compound; space group; case; experiment; theory; remark; E_vac − E_VBM [eV]
rock salt cadmium(II) sulfide(001) surface; Fm-3m; 13.6 Å thick layer; CdS (P63mc): ionisation energy = 7.21 eV; HSE06; -; 5.63
rock salt magnesium monoxide(001) surface; -; 4.2 Å thick layer; MgO (Fm-3m): ionisation energy = 6.7 eV (MIES); HSE06; -; 6.37
Pb3STe2(100) surface; I4/mmm; 8.9 Å thick layer; -; r2SCANh; -; 5.05
ordered Sn0.5Ge0.5Se1.25S0.75; -; sheet; -; PBEsol; doubtful; 6.01